First-principles data

[HSE06 ΔSCF] overlayer of Al2O3 on (001)-oriented In0.5Ga0.5As terminated by arsenic atoms, As atom (bonded to 1 Al at 2.47 Å, 1 Ga at 2.53 Å, 1 As at 2.54 Å and 1 In at 2.73 Å; 2.5 Å from the defect's centre; 1.3 Å into the In0.5Ga0.5As from the interface) at an As dangling bond (backed by one Al, one Ga and one In) (charge +1; 1.1 Å into the In0.5Ga0.5As from the interface) in a stack (remark: atoms' shifts narrowly missed their lab check; one small model of the interface; the alloy is an ordered stand-in): As 3d BE shift (reference: mean line position inside defect-free In0.5Ga0.5As) = 0.97 eV
[HSE06 ΔSCF on r²SCAN geometries] CuAu-I ordered InGaAs2 (P-4m2), Ta on Ga's site, In and Ga in alternate (001) planes (the real alloy is mostly random), charge +2, atom: As with 1 Ta at 2.47 Å, 1 Ga at 2.56 Å and 2 In at 2.70 Å, 2.5 Å from the defect (remark: such values missed their lab check; one k-point can split like atoms by about 0.3 eV): As 3d core-level shift relative to the perfect crystal = 0.53 eV